DFT results

Pd3AuS4 (space group #47) / DFT (r2SCAN) / bulk modulus B: 103 GPa
Sc2ZrGe3 (space group #62) / DFT (r2SCAN) / bulk modulus B: 109 GPa
K2LiV5O14·5H2O (space group #2) / DFT (r2SCAN) / bulk modulus B: 23 GPa
SrPrAlO4 (space group I4mm) / DFT (r2SCAN) / bulk modulus B: 165 GPa
LiNi4Zn4GaGe2 (space group Imma) / r²SCAN+rVV10 / bulk modulus B: 128 GPa
Co3PtN (space group #221) / DFT (r2SCAN) / bulk modulus B: 229 GPa
CoPdPt2 (space group P4/mmm) / DFT (r2SCAN) / bulk modulus B: 220 GPa
Cs2Rb2Ge4Nb2O15 (space group #5) / DFT (r2SCAN) / bulk modulus B: 50 GPa